Crystal & Space group & Method & Result \\
\hline
Zr$_{3}$RhGa$_{3}$ & Cmcm, no. 63 & r²SCAN & mean Bader effective charge Q$_{B}$ of Zr 1.37 e; mean Bader effective charge Q$_{B}$ of Rh -1.32 e; mean Bader effective charge Q$_{B}$ of Ga -0.93 e \\
Sc$_{6}$Rh$_{5}$ & Immm, no. 71 & r²SCAN & mean Bader effective charge Q$_{B}$ of Sc 1.52 e; mean Bader effective charge Q$_{B}$ of Rh -1.82 e \\
tetrapalladium sulfide & P$\bar{4}$2$_{1}$c, no. 114 & r²SCAN & mean Bader effective charge Q$_{B}$ of Pd 0.09 e; mean Bader effective charge Q$_{B}$ of S -0.34 e \\
TaV$_{2}$W$_{3}$ & P4/mmm, no. 123 & r²SCAN & mean Bader effective charge Q$_{B}$ of Ta 0.64 e; mean Bader effective charge Q$_{B}$ of V 0.75 e; mean Bader effective charge Q$_{B}$ of W -0.72 e \\
Au$_{2}$InTe & P4/mmm, no. 123 & r²SCAN & mean Bader effective charge Q$_{B}$ of Au -0.51 e; mean Bader effective charge Q$_{B}$ of In 0.76 e; mean Bader effective charge Q$_{B}$ of Te 0.26 e \\
Cs3LuAs2 & Ibam & r2SCAN+rVV10 & mean Bader effective charge Q$_{B}$ of Cs 0.69 e; mean Bader effective charge Q$_{B}$ of Lu 1.66 e; mean Bader effective charge Q$_{B}$ of As -1.86 e \\
C$_{24}$H$_{19}$NO$_{5}$S & P1, no. 1 & r2SCAN+rVV10 & mean Bader effective charge Q$_{B}$ of C 0.13 e; mean Bader effective charge Q$_{B}$ of H 0.08 e; mean Bader effective charge Q$_{B}$ of O -0.96 e; mean Bader effective charge Q$_{B}$ of N -0.10 e; mean Bader effective charge Q$_{B}$ of S 0.34 e \\
BiHg$_{4}$Se$_{2}$Cl$_{5}$ & P2$_{1}$/c, no. 14 & r2SCAN+rVV10 & mean Bader effective charge Q$_{B}$ of Bi 1.76 e; mean Bader effective charge Q$_{B}$ of Hg 0.47 e; mean Bader effective charge Q$_{B}$ of Se -0.21 e; mean Bader effective charge Q$_{B}$ of Cl -0.65 e \\
Rb$_{2}$Cu$_{3}$PuF$_{12}$ & P$\bar{1}$, no. 2 & r2SCAN+U & mean Bader effective charge Q$_{B}$ of Rb 0.94 e; mean Bader effective charge Q$_{B}$ of Cu 1.43 e; mean Bader effective charge Q$_{B}$ of Pu 2.72 e; mean Bader effective charge Q$_{B}$ of F -0.74 e \\
ScAg$_{2}$ & I4/mmm, no. 139 & r²SCAN & mean Bader effective charge Q$_{B}$ of Sc 1.59 e; mean Bader effective charge Q$_{B}$ of Ag -0.79 e \\
KLiRuBr$_{6}$ & P312, no. 149 & r2SCAN+rVV10 & mean Bader effective charge Q$_{B}$ of K 0.85 e; mean Bader effective charge Q$_{B}$ of Li 0.90 e; mean Bader effective charge Q$_{B}$ of Ru 1.13 e; mean Bader effective charge Q$_{B}$ of Br -0.48 e \\
CaPt$_{5}$Si$_{3}$ & Cmcm, no. 63 & r²SCAN & mean Bader effective charge Q$_{B}$ of Ca 1.52 e; mean Bader effective charge Q$_{B}$ of Pt -1.06 e; mean Bader effective charge Q$_{B}$ of Si 1.26 e \\
C$_{11}$H$_{18}$N$_{4}$O$_{5}$SZn & P$\bar{1}$, no. 2 & r2SCAN+rVV10 & mean Bader effective charge Q$_{B}$ of N -0.86 e; mean Bader effective charge Q$_{B}$ of H 0.17 e; mean Bader effective charge Q$_{B}$ of Zn 1.34 e; mean Bader effective charge Q$_{B}$ of C 0.17 e; mean Bader effective charge Q$_{B}$ of O -1.38 e; mean Bader effective charge Q$_{B}$ of S 4.06 e \\
KAg$_{2}$Br$_{3}$ & Pmmn, no. 59 & r2SCAN+rVV10 & mean Bader effective charge Q$_{B}$ of K 0.84 e; mean Bader effective charge Q$_{B}$ of Ag 0.50 e; mean Bader effective charge Q$_{B}$ of Br -0.61 e \\
YPt$_{4}$CuAl$_{2}$ & R$\bar{3}$m, no. 166 & r²SCAN & mean Bader effective charge Q$_{B}$ of Y 1.87 e; mean Bader effective charge Q$_{B}$ of Pt -1.60 e; mean Bader effective charge Q$_{B}$ of Cu 0.37 e; mean Bader effective charge Q$_{B}$ of Al 2.09 e \\
Nd$_{3}$Ag$_{4}$Sn$_{4}$ & Immm, no. 71 & r²SCAN & mean Bader effective charge Q$_{B}$ of Nd 1.49 e; mean Bader effective charge Q$_{B}$ of Ag -0.47 e; mean Bader effective charge Q$_{B}$ of Sn -0.64 e \\
C$_{16}$H$_{18}$Cl$_{2}$N$_{2}$O$_{10}$Pd & P$\bar{1}$, no. 2 & r2SCAN+rVV10 & mean Bader effective charge Q$_{B}$ of N -1.27 e; mean Bader effective charge Q$_{B}$ of H 0.28 e; mean Bader effective charge Q$_{B}$ of Pd 0.76 e; mean Bader effective charge Q$_{B}$ of C 0.63 e; mean Bader effective charge Q$_{B}$ of O -1.22 e; mean Bader effective charge Q$_{B}$ of Cl -0.56 e \\
ZrCl4 & Pca21 & r2SCAN+rVV10 & mean Bader effective charge Q$_{B}$ of Zr 2.41 e; mean Bader effective charge Q$_{B}$ of Cl -0.60 e \\
cubic potassium niobate & - & r²SCAN & mean Bader effective charge Q$_{B}$ of K 0.84 e; mean Bader effective charge Q$_{B}$ of Nb 2.89 e; mean Bader effective charge Q$_{B}$ of O -1.24 e \\
LiTl$_{2}$LaCl$_{6}$ & P2$_{1}$/c, no. 14 & r2SCAN+rVV10 & mean Bader effective charge Q$_{B}$ of Li 0.92 e; mean Bader effective charge Q$_{B}$ of Tl 0.76 e; mean Bader effective charge Q$_{B}$ of La 2.10 e; mean Bader effective charge Q$_{B}$ of Cl -0.76 e \\
palladium(II) selenide & P4$_{2}$/mbc, no. 135 & r²SCAN & mean Bader effective charge Q$_{B}$ of Pd 0.21 e; mean Bader effective charge Q$_{B}$ of Se -0.21 e \\
ScGa & Cmmm, no. 65 & r²SCAN & mean Bader effective charge Q$_{B}$ of Sc 1.35 e; mean Bader effective charge Q$_{B}$ of Ga -1.35 e \\
CsCeHg$_{2}$Br$_{8}$ & P$\bar{1}$, no. 2 & r2SCAN+rVV10 & mean Bader effective charge Q$_{B}$ of Cs 0.87 e; mean Bader effective charge Q$_{B}$ of Ce 1.97 e; mean Bader effective charge Q$_{B}$ of Hg 0.72 e; mean Bader effective charge Q$_{B}$ of Br -0.53 e \\
C$_{5}$H$_{11}$Cl$_{2}$O$_{3}$V & P$\bar{1}$, no. 2 & r2SCAN+rVV10 & mean Bader effective charge Q$_{B}$ of V 2.15 e; mean Bader effective charge Q$_{B}$ of H 0.05 e; mean Bader effective charge Q$_{B}$ of C 0.27 e; mean Bader effective charge Q$_{B}$ of O -0.95 e; mean Bader effective charge Q$_{B}$ of Cl -0.57 e \\
BaCo(PO4)2 & C2/m & r2SCAN+U & mean Bader effective charge Q$_{B}$ of Ba 1.71 e; mean Bader effective charge Q$_{B}$ of Co 1.81 e; mean Bader effective charge Q$_{B}$ of P 3.87 e; mean Bader effective charge Q$_{B}$ of O -1.41 e \\
SrScHfPt$_{2}$ & I$\bar{4}$m2, no. 119 & r²SCAN & mean Bader effective charge Q$_{B}$ of Sr 1.36 e; mean Bader effective charge Q$_{B}$ of Sc 1.51 e; mean Bader effective charge Q$_{B}$ of Hf 1.43 e; mean Bader effective charge Q$_{B}$ of Pt -2.15 e \\
LaCuCl$_{4}$ & I4$_{1}$/amd, no. 141 & r2SCAN+rVV10 & mean Bader effective charge Q$_{B}$ of La 2.13 e; mean Bader effective charge Q$_{B}$ of Cu 0.69 e; mean Bader effective charge Q$_{B}$ of Cl -0.70 e \\
Au$_{5}$As & P4/mmm, no. 123 & r²SCAN & mean Bader effective charge Q$_{B}$ of Au -0.02 e; mean Bader effective charge Q$_{B}$ of As 0.12 e \\
Ca$_{3}$Ni$_{2}$Zn$_{4}$ & C2/m, no. 12 & r²SCAN & mean Bader effective charge Q$_{B}$ of Ca 1.34 e; mean Bader effective charge Q$_{B}$ of Ni -0.75 e; mean Bader effective charge Q$_{B}$ of Zn -0.63 e \\
Pd$_{5}$Cu$_{4}$Au & P4/mmm, no. 123 & r²SCAN & mean Bader effective charge Q$_{B}$ of Pd -0.19 e; mean Bader effective charge Q$_{B}$ of Cu 0.26 e; mean Bader effective charge Q$_{B}$ of Au -0.11 e \\
Sc$_{6}$TiRh$_{5}$ & Cmmm, no. 65 & r²SCAN & mean Bader effective charge Q$_{B}$ of Sc 1.49 e; mean Bader effective charge Q$_{B}$ of Ti 0.41 e; mean Bader effective charge Q$_{B}$ of Rh -1.88 e \\
Tb$_{2}$ZrS$_{5}$ & Pnma, no. 62 & r²SCAN & mean Bader effective charge Q$_{B}$ of Tb 1.96 e; mean Bader effective charge Q$_{B}$ of Zr 2.19 e; mean Bader effective charge Q$_{B}$ of S -1.22 e \\